crystal	case	theory	remark	energy gained on binding H from an interstitial site 5.5 Å deep in the Si (positive if bound), with EF at the Si valence-band maximum [eV]	energy gained on trapping H from an interstitial site 5.5 Å deep in the Si with EF at Si midgap [eV]	energy released on capture of an interstitial H atom from 5.5 Å inside the Si (EC − EF = 0 in Si) [eV]
N_Si–H complex near the Si(001)/Si4O5N2 interface	3.9 Å deep in Si, measured from interface 1	DFT-HSE06	one site in one model; not checked against measurements	1.45	2.19	1.96